Calculated properties

TASK predicts that a Ge vacancy near the interface of SiO2 on Si0.75Ge0.25(001) strained to Si (2.1 Å into the Si0.75Ge0.25 from interface 1, at a site bonded to 1 Ge + 3 Si) (remark: one site in one model; one charge is only metastable; the defect moves or rebonds away from this site; includes a wider rearrangement of the stack; its rebonding leaves an atom further out short of a bond; the same calculation in HSE06 missed its lab check) has a (+1/0) charge transition level above the VBM of Si0.75Ge0.25 of -0.42 eV. r2SCAN + Landauer transport predicts that substitutional Mn on the Ru site of the Σ9(221)[1-10] symmetric tilt grain boundary in CsCl-type RuAl (1.25 solute atoms per nm²) (remark: this method missed its lab check on pure metals' clean boundaries; what a magnetic solute adds depends strongly on the functional; may not be converged) has a specific resistance, ↑ spin channel only of 2.06 fΩ m² and a spin-down resistance-area product of 2.19 fΩ m². HISS predicts that a vacancy–H defect pair (V(In)–H(i)) in IGZO (InGaZnO4) in #10 (with its cations ordered, on the In site with 6 O neighbours at a mean 2.19 Å, net spin 2 μB at charge +2 and 1 μB at charge +1) (remark: the same atoms are lower as another defect; one vibration describes it poorly; from an extrapolated curve; such values missed their lab check) has a SHR in charge state +2, from the geometry of charge state +1 of 110. r2SCAN gives an O atom (bonded to 1 Ga and 2 Zn; 1.69 Å from the defect) at interstitial H (charge -1; as a hydroxyl; nearest metals Zn at 2.6 Å, Ga at 2.6 Å, Zn at 2.7 Å, Zn at 2.8 Å and Ga at 2.9 Å) in amorphous Ga-Zn-O with Ga:Zn = 1:1 (remark: such values missed their lab check; a learned potential made the glass; metals trap two of the electrons; the sign means little, as η is near 1) a C_Q(¹⁷O) of -3.17 MHz and an EFG asymmetry parameter η of 0.92. r2SCAN predicts that a Ga atom (bonded to 4 O; 2.67 Å from the defect) at an O vacancy holding one H (charge +1; as H on metal; the missing O was bonded to 1 In and 2 Ga; nearest metals Ga at 1.7 Å, In at 2.2 Å, Ga at 2.8 Å, Ga at 3.0 Å and Ga at 3.3 Å) in amorphous In-Ga oxide (In:Ga = 1:5) (remark: not checked against measurements; a learned potential made the glass; includes a lasting rearrangement of the glass; without the cell's charged background, about 0.2 eV higher per unit of positive charge; with the core hole its sign may differ) has a Ga 1s BE shift (initial state only) vs. mean Ga BE of the defect-free film of 0.35 eV and a Ga 1s BE shift (initial state only, same atom, defective minus pristine) of 0.13 eV. HSE06-D3(BJ)//r2SCAN+rVV10 with a ωB97M-V cluster correction gives the reaction (O)2SiHCl* + H2O → (O)2SiH(OH)* + HCl (co-reactant's ligand exchange; following O-H* + SiHCl3 → O-SiHCl2* + HCl and then O-H* + O-SiHCl2* → (O)2SiHCl* + HCl; the grafted Si is bonded to two O of the surface) on a-SiO2 (4.1 OH/nm²) (1.45 nm² cell) (remark: r2SCAN+rVV10 missed its lab check on barriers; one patch of a glass that a learned potential made; the saddle may be that of another motion) an E(TS) − E(adsorbed reactants) of 0.82 eV, a ΔE‡ relative to separated reactants of 0.27 eV and a transition-state energy relative to the adsorbed products of 0.73 eV. PBEsol on HSE06 geometries gives a Sc–Zr defect pair (Sc(Hf)–Zr(Hf)) in ferroelectric orthorhombic hafnium oxide (charge 0, spin 1/2, about C1 symmetry) (remark: the electron may be partly the host's own) a total hafnium spin population of -0.03 electrons, a total oxygen spin population of 1.04 electrons, a total scandium spin population of -0.01 electrons and a total zirconium spin population of 0.00 electrons. LAK ΔSCF on r2SCAN geometries gives a Zn atom (neighbours O at 1.88, 2.05, 2.07 and 2.41 Å; H at 1.80 Å; nearest metal In at 2.83 Å; 1.8 Å from the defect) at an O vacancy holding one H (charge -1; as H on metal; the missing O was bonded to 1 Ga and 2 Zn; nearest metals Zn at 1.6 Å, Ga at 1.6 Å, Zn at 2.6 Å, Zn at 2.7 Å and Zn at 3.4 Å) in non-crystalline In–Ga–Zn oxide with [In]:[Ga]:[Zn] = 2:1:1 (remark: not checked against measurements; a learned potential made the glass; it may ionize in a larger cell; metals trap two of the electrons, and in HSE06 such forms are almost never as stable as charge +1; without the cell's charged background, about 0.2 eV higher per unit of positive charge) a Zn 2p core-level binding energy shift relative to the Zn average in the defect-free film of -0.16 eV. r2SCAN on HSE06 geometries gives Ca on Al's site next to Hf on Al's site in alpha-Al2O3 in R-3c (charge +1, spin 1/2, about C1 symmetry, nucleus: Al with 6 O at 1.84 to 1.97 Å, 1.87 Å from the atom with the most spin) (remark: the isotropic part lacks core polarization) an isotropic component of the aluminum-27 hyperfine interaction of -11.1 MHz and an axial part b of the aluminum-27 hyperfine interaction (A∥ = A_iso + 2b) of 0.65 MHz. PBEsol + non-self-consistent spin-orbit coupling on rescaled r2SCAN geometries predicts that a freestanding 0.21-nm-thick (110)-oriented thin film of platinum dialuminide (PtAl2) in #225 (1 atomic layer, 300 K, current along [1-10]) (remark: not checked against measurements) has a width-normalized ballistic conductance at ΔEF = -0.2 eV of 2.47 G₀/nm, a width-normalized ballistic conductance at ΔEF = -0.1 eV of 2.79 G₀/nm, a width-normalized ballistic conductance at ΔEF = +0.1 eV of 3.32 G₀/nm and a width-normalized ballistic conductance at ΔEF = +0.2 eV of 3.41 G₀/nm. transition-state theory on RPBE//r2SCAN+rVV10 predicts that the etch step (*N)2(*NH)SiF + H2O(g) → (*N)(*NH)SiF(OH) + *NH (H2O breaking the Si-N back bond (to *N)) on β-Si3N4(0001) with 6.0 F and 6.0 NH per nm² (1.50 nm² cell) (remark: r2SCAN+rVV10 missed its lab check on barriers) has a log10 of the reaction rate per free site in s⁻¹ from the gas phase at 1 Torr and 25 °C of -29.8, a log10 of the reaction rate per free site in s⁻¹ from the gas phase at 1 Torr and 250 °C of -16.4 and a log10 of the reaction rate per free site in s⁻¹ from the gas phase at 1 Torr and 600 °C of -9.2. r2SCAN with a full core hole gives an O atom (of a hydroxyl; neighbours Zn at 2.08 Å (which has 4 O), Zn at 2.08 Å (5 O), In at 2.18 Å (5 O); H at 0.988 Å; 0.99 Å from the defect) at interstitial H (charge +1; as a hydroxyl; nearest metals Zn at 2.5 Å, Zn at 2.6 Å, Ga at 2.7 Å, In at 2.7 Å and In at 2.9 Å) in non-crystalline In–Ga–Zn oxide with [In]:[Ga]:[Zn] = 2:2:1 (1 eV broadening, energy scale calibrated to ZnO's measured peak) (remark: such values missed their lab check; a learned potential made the glass) an O K-edge absorption threshold (taken at a cross-section of 0.25 Mb) of 533.39 eV, an intensity-weighted mean energy of the O K-edge absorption (528–548 eV) of 539.38 eV, an energy of the 1st of 3 peaks in the oxygen K-edge X-ray absorption spectrum of 536.8 eV, an absorption peak position E_peak at the O K edge (peak 2 of 3) of 538.7 eV and an O K-edge XAS peak energy E_peak (3rd of 3) of 541.5 eV.